Simulation summary

At the r2SCAN+rVV10 level, Ti2MnS6 (P-3m1) shows a CBM effective mass of 0.76 m_0.